1. β-N4Si3, O_i center, net spin 0 μB at charge 0 and 1 μB at charge -1: r2SCAN meta-GGA (remark: one charge is never the lowest (negative U); from an extrapolated curve; such values missed their lab check) relaxation energy in charge state 0, from the equilibrium geometry of charge state -1 2.26 eV, electron–phonon coupling strength (Huang–Rhys factor) in charge state 0, from the geometry of charge state -1 25, relaxation energy in charge state -1, from the equilibrium geometry of charge state 0 3.65 eV, electron–phonon coupling strength (Huang–Rhys factor) in charge state -1, from the geometry of charge state 0 65
2. monoclinic HfO2 (P21/c, no. 14), B_i center, net spin 1 μB at charge 0 and 0 μB at charge -1: HISS (remark: one charge is never the lowest (negative U); such values missed their lab check) relaxation energy in charge state 0, from the equilibrium geometry of charge state -1 1.67 eV, relaxation energy in charge state -1, from the equilibrium geometry of charge state 0 1.29 eV
3. monoclinic O2Zr, Si_Zr center, net spin 1 μB at charge +1 and 0 μB at charge 0, in a metastable form at charge 0: DD-r2SCAN (remark: it has rearranged away from the named sites; such values missed their lab check) relaxation energy in charge state +1, from the equilibrium geometry of charge state 0 1.38 eV, electron–phonon coupling strength (Huang–Rhys factor) in charge state +1, from the geometry of charge state 0 35, accepting-mode phonon energy ħΩ for charge state +1, along the +1/0 configuration coordinate 35 meV, relaxation energy in charge state 0, from the equilibrium geometry of charge state +1 1.55 eV, electron–phonon coupling strength (Huang–Rhys factor) in charge state 0, from the geometry of charge state +1 36, accepting-mode phonon energy ħΩ for charge state 0, along the +1/0 configuration coordinate 39 meV
4. β-Ga2O3, Ni_Ga center, on the Ga site with 6 O neighbours at a mean 2.00 Å, net spin 0 μB at charge +1 and 1 μB at charge 0: HSE06 hybrid DFT (remark: such values missed their lab check) relaxation energy in charge state +1, from the equilibrium geometry of charge state 0 1.00 eV, electron–phonon coupling strength (Huang–Rhys factor) in charge state +1, from the geometry of charge state 0 19, accepting-mode phonon energy ħΩ for charge state +1, along the +1/0 configuration coordinate 45 meV, relaxation energy in charge state 0, from the equilibrium geometry of charge state +1 1.03 eV, electron–phonon coupling strength (Huang–Rhys factor) in charge state 0, from the geometry of charge state +1 22, accepting-mode phonon energy ħΩ for charge state 0, along the +1/0 configuration coordinate 41 meV
5. monoclinic GaInO4Zn (P2/m, no. 10), Os_Ga center, with its cations ordered, net spin 2 μB at charge +1 and 3 μB at charge 0: DD-r2SCAN (remark: a lower electronic state was found; such values missed their lab check) relaxation energy in charge state +1, from the equilibrium geometry of charge state 0 1.28 eV, electron–phonon coupling strength (Huang–Rhys factor) in charge state +1, from the geometry of charge state 0 28, accepting-mode phonon energy ħΩ for charge state +1, along the +1/0 configuration coordinate 41 meV, relaxation energy in charge state 0, from the equilibrium geometry of charge state +1 1.24 eV, electron–phonon coupling strength (Huang–Rhys factor) in charge state 0, from the geometry of charge state +1 35, accepting-mode phonon energy ħΩ for charge state 0, along the +1/0 configuration coordinate 31 meV
6. wurtzite AlN (P63mc, no. 186), Si_N center, net spin 1 μB at charge 0 and 0 μB at charge -1: HISS (remark: such values missed their lab check) relaxation energy in charge state 0, from the equilibrium geometry of charge state -1 0.74 eV, electron–phonon coupling strength (Huang–Rhys factor) in charge state 0, from the geometry of charge state -1 12, accepting-mode phonon energy ħΩ for charge state 0, along the 0/-1 configuration coordinate 51 meV, relaxation energy in charge state -1, from the equilibrium geometry of charge state 0 0.75 eV, electron–phonon coupling strength (Huang–Rhys factor) in charge state -1, from the geometry of charge state 0 13, accepting-mode phonon energy ħΩ for charge state -1, along the 0/-1 configuration coordinate 51 meV
7. alpha-Al2O3 (R-3c), S on O's site, net spin 1 μB at charge +1 and 0 μB at charge 0: r2SCAN meta-GGA (remark: one charge is never the lowest (negative U); such values missed their lab check) relaxation energy in charge state +1, from the equilibrium geometry of charge state 0 1.01 eV, electron–phonon coupling strength (Huang–Rhys factor) in charge state +1, from the geometry of charge state 0 14, accepting-mode phonon energy ħΩ for charge state +1, along the +1/0 configuration coordinate 60 meV, relaxation energy in charge state 0, from the equilibrium geometry of charge state +1 1.16 eV, electron–phonon coupling strength (Huang–Rhys factor) in charge state 0, from the geometry of charge state +1 15, accepting-mode phonon energy ħΩ for charge state 0, along the +1/0 configuration coordinate 67 meV
8. 4H-CSi, Ag_i center, net spin 1 μB at charge +2 and 0 μB at charge +1, in a metastable form at charge +1: HSE06 hybrid DFT (remark: such values missed their lab check) relaxation energy in charge state +2, from the equilibrium geometry of charge state +1 0.29 eV, electron–phonon coupling strength (Huang–Rhys factor) in charge state +2, from the geometry of charge state +1 4.2, accepting-mode phonon energy ħΩ for charge state +2, along the +2/+1 configuration coordinate 58 meV, relaxation energy in charge state +1, from the equilibrium geometry of charge state +2 0.30 eV, electron–phonon coupling strength (Huang–Rhys factor) in charge state +1, from the geometry of charge state +2 4.3, accepting-mode phonon energy ħΩ for charge state +1, along the +2/+1 configuration coordinate 60 meV